Relaxed structures from a DFT study of Ti on C's site at the 30° Shockley partial in C (Fd-3m)

They can include metastable forms and reference structures, such as a clean host or a free molecule. Learned potentials proposed many of the starting structures, and made any amorphous part.

The defect in the dipole's cell (C575Ti), relaxed in r2SCAN:
576
Lattice="13.4648 -12.3769 0.6472 12.7765 12.3769 -0.4994 0 0 10.0687" pbc="T T T"
C 7.864 5.894 -0.157
C 10.814 3.853 -0.053
C 7.862 4.342 -0.146
C 16.619 4.387 -0.082
C 16.61 5.917 -0.089
C 9.333 6.425 -0.096
C 18.055 6.436 -0.131
C 9.349 7.982 -0.074
C 9.402 1.782 -0.022
C 13.774 1.804 0.005
C 10.848 2.311 -0.017
C 15.21 2.325 -0.02
C 15.18 3.864 -0.049
C 12.267 4.37 -0.043
C 12.258 5.911 -0.048
C 13.712 6.424 -0.046
C 13.723 7.964 -0.028
C 10.829 8.488 -0.024
C 15.172 8.474 -0.04
C 10.895 10.035 0.04
C 15.198 10.012 -0.002
C 8.115 -0.291 0.133
C 9.507 0.238 0.075
C 12.351 10.549 0.054
C 8.14 -1.852 0.204
C 18.376 -4.367 0.307
C 6.735 -3.939 0.31
C 6.734 -2.453 0.302
C 19.857 -2.257 0.334
C 5.28 -4.426 0.373
C 19.856 -3.841 0.386
C 3.854 -1.858 0.471
C 21.401 -1.76 0.622
C 3.886 -0.281 0.563
C 2.506 0.253 0.628
C 2.629 1.817 0.745
C 25.889 -0.258 0.775
C 24.472 0.277 0.811
C 4.129 2.317 0.807
C 21.515 -0.205 0.875
C 4.159 3.862 0.866
C 21.67 2.4 0.993
C 21.682 3.92 1.008
C 5.643 4.355 0.982
C 20.232 1.911 1.107
C 8.609 3.837 1.147
C 18.787 4.416 1.104
C 18.782 5.935 1.102
C 7.122 6.44 1.055
C 6.026 -0.436 1.202
C 7.183 1.743 1.157
C 15.947 1.815 1.236
C 8.64 2.292 1.191
C 17.375 2.346 1.188
C 13.002 3.857 1.223
C 17.35 3.883 1.162
C 10.071 4.365 1.185
C 14.448 4.374 1.211
C 10.064 5.914 1.178
C 14.438 5.911 1.205
C 11.529 6.426 1.208
C 15.885 6.427 1.184
C 11.543 7.97 1.231
C 15.891 7.957 1.196
C 13.006 8.482 1.244
C 14.574 -0.253 1.32
C 18.896 -0.204 1.292
C 11.655 0.254 1.329
C 16.007 0.27 1.289
C 11.592 1.797 1.264
C 13.034 2.316 1.254
C 13.049 10.026 1.291
C 14.501 10.54 1.288
C 11.754 -10.533 1.39
C 13.209 -10.022 1.39
C 13.239 -8.48 1.431
C 14.701 -7.972 1.447
C 11.785 -4.372 1.447
C 13.229 -3.856 1.436
C 13.194 -2.315 1.4
C 10.284 -1.813 1.414
C 14.635 -1.797 1.387
C 10.225 -0.27 1.357
C 7.346 0.203 1.352
C 10.35 -7.952 1.47
C 10.352 -6.421 1.479
C 14.71 -6.428 1.464
C 11.798 -5.909 1.458
C 16.173 -5.918 1.494
C 16.163 -4.37 1.48
C 8.884 -3.879 1.493
C 17.627 -3.849 1.519
C 8.859 -2.343 1.462
C 17.596 -2.299 1.457
C 19.061 -1.751 1.487
C 20.217 0.438 1.456
C 19.116 -6.455 1.624
C 7.455 -5.931 1.557
C 7.449 -4.413 1.554
C 6.009 -1.907 1.55
C 20.595 -4.366 1.695
C 4.558 -3.914 1.657
C 4.574 -2.391 1.673
C 22.08 -3.865 1.814
C 4.739 0.214 1.796
C 22.119 -2.316 1.877
C 23.626 -1.814 1.94
C 1.788 -0.268 1.87
C 0.37 0.263 1.907
C 23.744 -0.248 2.05
C 22.36 0.285 2.109
C 4.864 1.765 2.061
C 22.391 1.864 2.198
C 6.385 2.246 2.306
C 6.384 3.822 2.29
C 19.502 3.943 2.348
C 20.958 4.431 2.289
C 18.093 1.858 2.444
C 19.503 2.457 2.353
C 7.858 4.352 2.363
C 16.621 4.39 2.433
C 7.855 5.919 2.35
C 16.611 5.919 2.427
C 9.327 6.434 2.419
C 18.057 6.436 2.386
C 9.338 7.989 2.442
C 18.117 0.295 2.507
C 9.394 1.78 2.497
C 13.775 1.805 2.52
C 10.844 2.309 2.501
C 15.21 2.326 2.494
C 10.812 3.852 2.464
C 15.181 3.865 2.466
C 12.266 4.369 2.474
C 12.257 5.911 2.469
C 13.713 6.425 2.471
C 13.724 7.965 2.488
C 10.816 8.492 2.491
C 15.178 8.476 2.476
C 10.857 10.037 2.544
C 15.212 10.017 2.513
C 13.915 -10.546 2.635
C 12.452 -1.802 2.646
C 12.4 -0.258 2.593
C 16.723 -0.236 2.57
C 9.468 0.24 2.605
C 13.832 0.261 2.57
C 12.332 10.55 2.564
C 11.05 -10.007 2.674
C 15.386 -10.033 2.658
C 11.07 -8.469 2.709
C 15.422 -8.49 2.707
C 12.52 -7.962 2.699
C 12.526 -6.423 2.712
C 9.626 -5.913 2.75
C 13.979 -5.912 2.715
C 9.615 -4.383 2.739
C 13.965 -4.37 2.704
C 11.053 -3.862 2.706
C 15.417 -3.855 2.713
C 11.02 -2.322 2.672
C 15.378 -2.312 2.666
C 8.118 -1.834 2.726
C 16.825 -1.784 2.665
C 8.024 -0.3 2.66
C 16.897 -7.988 2.756
C 8.182 -6.431 2.792
C 16.907 -6.436 2.773
C 18.379 -5.925 2.841
C 18.375 -4.36 2.821
C 6.716 -3.896 2.832
C 6.701 -2.352 2.823
C 5.278 -4.417 2.891
C 19.852 -3.829 2.895
C 19.854 -2.257 2.852
C 3.889 -1.857 2.985
C 21.397 -1.772 3.122
C 3.991 -0.3 3.067
C 2.554 0.248 3.127
C 20.266 0.438 3.164
C 25.872 -0.258 3.298
C 21.58 -0.216 3.324
C 24.452 0.274 3.335
C 2.641 1.812 3.256
C 4.134 2.309 3.318
C 4.162 3.86 3.379
C 20.254 1.91 3.531
C 21.677 2.403 3.488
C 21.685 3.922 3.517
C 5.643 4.355 3.495
C 18.786 4.419 3.63
C 18.781 5.937 3.627
C 7.116 6.445 3.571
C 18.953 -0.185 3.736
C 7.16 1.736 3.683
C 8.632 2.287 3.707
C 17.367 2.36 3.705
C 8.604 3.835 3.66
C 13.002 3.857 3.74
C 17.346 3.89 3.681
C 10.069 4.364 3.7
C 14.448 4.374 3.728
C 10.061 5.915 3.693
C 14.438 5.911 3.722
C 11.527 6.427 3.723
C 15.884 6.425 3.701
C 11.54 7.971 3.744
C 15.889 7.955 3.714
C 14.563 -0.25 3.842
C 11.659 0.254 3.837
C 15.989 0.276 3.812
C 11.593 1.798 3.779
C 15.94 1.821 3.756
C 13.035 2.317 3.77
C 13.005 8.482 3.757
C 13.045 10.026 3.798
C 14.501 10.54 3.796
C 11.747 -10.535 3.909
C 13.205 -10.022 3.909
C 13.237 -8.48 3.948
C 13.187 -2.314 3.913
C 10.286 -1.813 3.926
C 14.621 -1.796 3.899
C 10.232 -0.269 3.865
C 7.27 0.201 3.936
C 10.351 -7.951 3.985
C 14.699 -7.971 3.964
C 10.353 -6.421 3.995
C 14.708 -6.427 3.98
C 11.798 -5.909 3.975
C 16.171 -5.917 4.01
C 11.784 -4.372 3.964
C 16.159 -4.367 3.995
C 8.885 -3.879 4.005
C 13.227 -3.856 3.952
C 17.62 -3.843 4.03
C 8.861 -2.343 3.974
C 17.578 -2.288 3.965
C 19.055 -1.727 3.968
C 19.113 -6.453 4.138
C 7.455 -5.931 4.066
C 7.45 -4.413 4.061
C 20.586 -4.356 4.217
C 4.554 -3.917 4.18
C 4.564 -2.398 4.21
C 5.984 -1.904 4.161
C 22.069 -3.858 4.341
C 22.102 -2.307 4.401
C 1.798 -0.269 4.373
C 4.659 0.22 4.379
C 0.379 0.263 4.41
C 23.607 -1.807 4.46
C 5.97 -0.433 4.525
C 23.695 -0.242 4.582
C 22.255 0.309 4.635
C 4.842 1.773 4.589
C 22.355 1.865 4.715
C 6.377 2.256 4.825
C 6.38 3.821 4.806
C 20.96 4.424 4.804
C 18.103 1.862 4.943
C 19.533 2.36 4.865
C 19.521 3.903 4.86
C 7.859 4.346 4.875
C 7.858 5.902 4.86
C 16.609 5.918 4.945
C 9.327 6.43 4.935
C 18.054 6.436 4.903
C 18.181 0.354 4.993
C 9.402 1.782 5.011
C 13.772 1.805 5.039
C 10.847 2.311 5.016
C 15.207 2.327 5.013
C 10.813 3.853 4.98
C 15.179 3.866 4.985
C 12.267 4.37 4.991
C 16.618 4.389 4.952
C 12.257 5.912 4.985
C 13.711 6.425 4.987
C 9.339 7.988 4.96
C 13.721 7.964 5.004
C 10.821 8.492 5.005
C 15.172 8.473 4.993
C 15.197 10.012 5.03
C 13.918 -10.547 5.147
C 12.393 -0.258 5.113
C 16.743 -0.226 5.065
C 9.507 0.238 5.109
C 13.824 0.261 5.089
C 10.875 10.038 5.051
C 12.342 10.55 5.072
C 11.036 -10.012 5.191
C 15.389 -10.036 5.171
C 11.064 -8.472 5.225
C 15.422 -8.493 5.221
C 12.517 -7.964 5.216
C 12.524 -6.424 5.229
C 13.977 -5.913 5.232
C 13.963 -4.371 5.221
C 11.052 -3.861 5.224
C 15.413 -3.854 5.228
C 11.018 -2.322 5.191
C 15.357 -2.307 5.17
C 8.141 -1.852 5.239
C 12.451 -1.801 5.164
C 16.782 -1.782 5.161
C 8.115 -0.291 5.167
C 16.896 -7.992 5.271
C 8.18 -6.43 5.308
C 16.904 -6.439 5.289
C 9.625 -5.913 5.267
C 9.613 -4.382 5.257
C 18.359 -4.363 5.337
C 6.736 -3.939 5.345
C 6.735 -2.453 5.337
C 19.764 -2.214 5.326
C 18.373 -5.931 5.357
C 5.28 -4.426 5.407
C 19.814 -3.825 5.411
C 3.853 -1.858 5.504
C 3.886 -0.281 5.597
C 21.394 -1.731 5.663
C 2.505 0.252 5.661
C 25.885 -0.258 5.801
C 24.469 0.277 5.838
C 2.627 1.815 5.778
C 4.127 2.314 5.84
C 21.513 -0.194 5.911
C 4.155 3.857 5.899
C 21.667 2.401 6.023
C 21.681 3.921 6.039
C 5.639 4.349 6.012
C 20.229 1.914 6.142
C 18.787 4.417 6.139
C 18.782 5.936 6.138
C 7.126 6.408 6.075
C 6.026 -0.436 6.236
C 7.182 1.743 6.191
C 8.639 2.292 6.223
C 17.37 2.354 6.223
C 8.608 3.838 6.177
C 17.348 3.886 6.198
C 10.071 4.365 6.217
C 14.448 4.374 6.246
C 10.064 5.913 6.211
C 14.438 5.911 6.24
C 11.528 6.427 6.24
C 15.885 6.426 6.219
C 15.89 7.957 6.23
C 18.835 -1.605 6.327
C 18.835 -0.136 6.269
C 15.998 0.277 6.324
C 11.592 1.797 6.299
C 15.943 1.82 6.272
C 13.034 2.317 6.289
C 13.002 3.857 6.258
C 11.543 7.972 6.262
C 13.006 8.483 6.275
C 13.045 10.027 6.319
C 14.498 10.54 6.318
C 11.753 -10.532 6.42
C 13.208 -10.023 6.422
C 13.192 -2.314 6.434
C 17.518 -2.274 6.45
C 10.285 -1.813 6.449
C 14.629 -1.795 6.42
C 10.225 -0.27 6.392
C 14.569 -0.25 6.356
C 7.346 0.203 6.386
C 11.655 0.254 6.364
C 13.238 -8.481 6.464
C 10.35 -7.952 6.503
C 14.699 -7.974 6.48
C 10.352 -6.421 6.512
C 14.707 -6.429 6.497
C 11.798 -5.909 6.492
C 16.168 -5.923 6.528
C 11.785 -4.372 6.482
C 16.157 -4.37 6.515
C 8.885 -3.879 6.528
C 13.229 -3.856 6.47
C 17.615 -3.847 6.548
C 8.859 -2.342 6.497
C 20.206 0.437 6.482
C 7.455 -5.931 6.591
C 7.45 -4.413 6.588
C 6.009 -1.908 6.584
C 19.106 -6.47 6.654
C 20.587 -4.43 6.749
C 4.558 -3.914 6.691
C 4.574 -2.391 6.707
C 4.738 0.213 6.83
C 22.095 -3.869 6.871
C 22.194 -2.293 6.935
C 1.786 -0.269 6.902
C 0.369 0.262 6.939
C 23.658 -1.804 6.967
C 23.756 -0.236 7.08
C 22.379 0.318 7.14
C 4.863 1.763 7.095
C 22.397 1.877 7.225
C 6.385 2.244 7.34
C 6.383 3.817 7.325
C 20.958 4.431 7.323
C 19.503 2.456 7.39
C 19.502 3.942 7.383
C 7.861 4.344 7.397
C 7.863 5.9 7.39
C 18.057 6.435 7.421
Ti 20.119 -2.369 7.489
C 18.112 0.308 7.542
C 9.393 1.781 7.531
C 18.091 1.86 7.483
C 10.845 2.309 7.535
C 15.211 2.326 7.532
C 10.812 3.852 7.498
C 15.181 3.864 7.503
C 12.267 4.369 7.508
C 16.622 4.387 7.47
C 12.258 5.911 7.503
C 16.611 5.918 7.463
C 9.333 6.426 7.455
C 13.713 6.425 7.504
C 9.352 7.983 7.486
C 13.724 7.966 7.522
C 10.829 8.492 7.527
C 15.177 8.476 7.51
C 15.21 10.017 7.546
C 12.402 -0.258 7.63
C 16.721 -0.232 7.607
C 9.468 0.24 7.64
C 13.833 0.261 7.607
C 13.776 1.804 7.557
C 10.882 10.038 7.586
C 12.342 10.55 7.599
C 13.913 -10.548 7.668
C 11.054 -10.001 7.706
C 15.383 -10.037 7.691
C 11.072 -8.466 7.742
C 15.417 -8.498 7.741
C 12.521 -7.96 7.733
C 12.526 -6.422 7.747
C 13.966 -4.37 7.739
C 11.054 -3.861 7.741
C 11.022 -2.322 7.708
C 15.376 -2.309 7.706
C 12.456 -1.802 7.683
C 16.814 -1.78 7.701
C 8.024 -0.3 7.695
C 16.887 -8.002 7.79
C 16.892 -6.461 7.807
C 8.182 -6.432 7.826
C 9.627 -5.913 7.784
C 13.979 -5.912 7.75
C 9.616 -4.383 7.774
C 15.418 -3.855 7.751
C 8.118 -1.833 7.761
C 18.346 -5.969 7.875
C 5.277 -4.417 7.926
C 18.351 -4.427 7.873
C 6.716 -3.896 7.866
C 6.701 -2.352 7.858
C 19.818 -4.119 8.009
C 3.888 -1.857 8.019
C 3.991 -0.301 8.101
C 2.552 0.247 8.161
C 20.282 0.423 8.199
C 21.668 -1.648 8.284
C 25.877 -0.257 8.333
C 2.639 1.81 8.29
C 21.651 -0.163 8.382
C 24.461 0.277 8.372
C 4.132 2.306 8.353
C 4.159 3.853 8.415
C 21.681 2.406 8.525
C 5.642 4.345 8.534
C 20.257 1.903 8.564
C 21.686 3.923 8.553
C 7.137 6.402 8.633
C 7.16 1.736 8.718
C 8.632 2.286 8.744
C 17.373 2.348 8.749
C 8.606 3.833 8.698
C 17.349 3.884 8.722
C 10.071 4.362 8.736
C 18.787 4.417 8.666
C 10.066 5.91 8.73
C 18.782 5.935 8.662
C 15.884 6.425 8.736
C 15.889 7.955 8.749
C 18.973 -0.223 8.766
C 11.594 1.797 8.814
C 15.945 1.816 8.796
C 13.036 2.316 8.805
C 13.003 3.857 8.775
C 14.449 4.374 8.763
C 14.438 5.911 8.757
C 11.53 6.425 8.758
C 11.547 7.97 8.781
C 13.009 8.482 8.793
C 13.05 10.026 8.838
C 14.503 10.54 8.833
C 11.75 -10.532 8.944
C 13.206 -10.022 8.943
C 14.634 -1.797 8.943
C 10.233 -0.269 8.9
C 14.571 -0.252 8.882
C 11.659 0.254 8.873
C 15.999 0.271 8.853
C 13.237 -8.48 8.983
C 10.353 -7.95 9.02
C 14.698 -7.973 8.999
C 10.353 -6.42 9.03
C 14.707 -6.43 9.016
C 11.799 -5.908 9.01
C 16.168 -5.924 9.047
C 11.786 -4.371 9
C 16.161 -4.373 9.034
C 8.886 -3.879 9.039
C 13.23 -3.856 8.988
C 8.861 -2.343 9.008
C 13.194 -2.315 8.954
C 17.609 -2.301 9.006
C 10.287 -1.813 8.96
C 7.27 0.201 8.97
C 7.455 -5.932 9.101
C 7.45 -4.414 9.095
C 17.623 -3.859 9.074
C 19.055 -1.753 9.057
C 19.113 -6.475 9.181
C 4.554 -3.917 9.214
C 4.564 -2.398 9.244
C 5.983 -1.904 9.195
C 20.599 -4.427 9.277
C 22.093 -3.867 9.375
C 1.799 -0.27 9.409
C 4.658 0.219 9.414
C 0.381 0.262 9.448
C 22.199 -2.293 9.479
C 23.663 -1.813 9.533
C 5.97 -0.433 9.56
C 23.715 -0.237 9.63
C 4.842 1.773 9.625
C 22.281 0.337 9.686
C 22.366 1.876 9.759
C 6.381 3.819 9.846
C 20.961 4.421 9.839
C 6.378 2.255 9.862
C 19.538 2.352 9.901
C 19.522 3.898 9.895
C 18.216 0.299 10.049
C 18.119 1.834 9.993
C 12.395 -0.259 10.148
C 16.769 -0.244 10.109
C 13.828 0.26 10.125
C 13.918 -10.547 10.183
C 11.042 -10.005 10.23
C 15.389 -10.036 10.207
C 11.019 -2.322 10.225
C 15.384 -2.311 10.222
C 12.453 -1.802 10.2
C 16.835 -1.79 10.217
C 11.068 -8.469 10.261
C 15.423 -8.493 10.257
C 12.519 -7.962 10.251
C 16.897 -7.993 10.307
C 8.18 -6.431 10.343
C 12.525 -6.423 10.265
C 16.907 -6.44 10.325
C 9.625 -5.914 10.302
C 13.979 -5.912 10.268
C 9.613 -4.382 10.291
C 13.966 -4.37 10.257
C 11.052 -3.861 10.258
C 15.419 -3.856 10.267
C 18.379 -5.932 10.395
